Computed values

Compound, System, Method, Remark, Initial-state O 1s binding-energy shift (relative to its element's mean in the defect-free film) [eV], Initial-state O 1s binding-energy shift (relative to the same atom without the defect) [eV]
"amorphous mixed oxide of indium, gallium and zinc in the atomic proportions 2:1:1", "O atom (bonded to 2 In, 1 Ga and 1 Zn; 2.79 Å from the defect) at an O vacancy with one H 2.3 Å away (charge -1; as H on metal; the missing O was bonded to 1 In, 1 Ga and 1 Zn; the metals nearest to the vacant site are Ga at 1.6 Å, In at 1.8 Å, Zn at 2.6 Å, Zn at 2.9 Å and Ga at 3.4 Å)", r²SCAN, "not checked against measurements; a learned potential made the glass; metals trap two of the electrons, and in HSE06 such forms are almost never as stable as charge +1; without the cell's charged background, about 0.2 eV higher per unit of positive charge; with the core hole its sign may differ", 0.36, 0.10
amorphous In-Ga-Zn oxide (In:Ga:Zn = 1:3:6), "O atom (bonded to 1 In and 2 Ga; 3.85 Å from the defect) at an O vacancy (charge +2; the missing O was bonded to 1 Ga and 3 Zn; nearest metals Zn at 2.2 Å, Ga at 2.3 Å, Zn at 2.5 Å, Zn at 2.6 Å and Ga at 3.1 Å)", r²SCAN, "not checked against measurements; a learned potential made the glass; includes a lasting rearrangement of the glass; without the cell's charged background, about 0.2 eV higher per unit of positive charge; with the core hole its sign may differ", 0.42, 0.21
amorphous oxide of Ga and Zn in the atomic ratio 1:5, "O atom (bonded to 4 Zn; 2.90 Å from the defect) at interstitial H (charge -1; as a hydroxyl; nearest metals Ga at 2.4 Å, Zn at 2.4 Å, Zn at 2.8 Å, Zn at 3.0 Å and Zn at 3.1 Å)", r²SCAN, "not checked against measurements; a learned potential made the glass; metals trap two of the electrons, and in HSE06 such forms are almost never as stable as charge +1; includes a lasting rearrangement of the glass; without the cell's charged background, about 0.2 eV higher per unit of positive charge; with the core hole its sign may differ", -0.05, -0.06
"amorphous mixed oxide of indium, gallium and zinc in the atomic proportions 3:1:1", "O atom (bonded to 2 In and 1 Ga; 3.96 Å from the defect) at an O vacancy with one H 2.9 Å away (charge -1; as H on metal; the missing O was bonded to 2 In, 1 Ga and 1 Zn; the metals nearest to the vacant site are In at 1.4 Å, Ga at 1.7 Å, In at 2.5 Å, Zn at 2.5 Å and In at 3.6 Å)", r²SCAN, "not checked against measurements; a learned potential made the glass; metals trap two of the electrons, and in HSE06 such forms are almost never as stable as charge +1; without the cell's charged background, about 0.2 eV higher per unit of positive charge; with the core hole its sign may differ", 0.21, 0.05
amorphous In-Zn oxide (In:Zn = 1:3), "O atom (bonded to 2 In and 2 Zn; 2.92 Å from the defect) at an O vacancy with one H 3.2 Å away (charge -1; as H on metal; the missing O was bonded to 4 Zn; the metals nearest to the vacant site are Zn at 1.5 Å, Zn at 1.6 Å, Zn at 2.0 Å, Zn at 2.7 Å and Zn at 3.2 Å)", r²SCAN, "not checked against measurements; a learned potential made the glass; it may ionize in a larger cell; metals trap two of the electrons, and in HSE06 such forms are almost never as stable as charge +1; without the cell's charged background, about 0.2 eV higher per unit of positive charge; with the core hole its sign may differ", -0.07, -0.23
amorphous In-Ga oxide (In:Ga = 1:2), "O atom (of a hydroxyl; neighbours Ga at 1.89 Å (which has 5 O), Ga at 1.94 Å (4 O); H at 0.984 Å; 0.98 Å from the defect) at an O vacancy holding two H (charge +2; as one H on metal and a hydroxyl; the missing O was bonded to 3 Ga; nearest metals Ga at 2.0 Å, Ga at 2.1 Å, Ga at 2.3 Å, Ga at 2.8 Å and Ga at 3.1 Å)", r²SCAN, "not checked against measurements; a learned potential made the glass; without the cell's charged background, about 0.2 eV higher per unit of positive charge; with the core hole its sign may differ", 0.71, 0.67
amorphous oxide of Ga and Zn in the atomic ratio 2:1, "O atom (bonded to 2 Ga and 1 Zn; 3.07 Å from the defect) at an O vacancy holding one H (charge +1; as H on metal; the missing O was bonded to 2 Ga and 1 Zn; nearest metals Zn at 1.7 Å, Ga at 1.8 Å, Ga at 3.1 Å, Ga at 3.3 Å and Ga at 3.3 Å)", r²SCAN, "not checked against measurements; a learned potential made the glass; without the cell's charged background, about 0.2 eV higher per unit of positive charge; with the core hole its sign may differ", -0.24, -0.11
amorphous oxide of In and Zn in the atomic ratio 1:5, "O atom (bonded to 1 In and 3 Zn; 2.72 Å from the defect) at interstitial H (charge -1; as H on metal; nearest metals Zn at 1.6 Å, In at 1.9 Å, Zn at 2.2 Å, Zn at 3.1 Å and In at 3.2 Å)", r²SCAN, "not checked against measurements; a learned potential made the glass; usually not the lowest form at this charge; includes a lasting rearrangement of the glass; without the cell's charged background, about 0.2 eV higher per unit of positive charge; with the core hole its sign may differ", -0.44, -0.44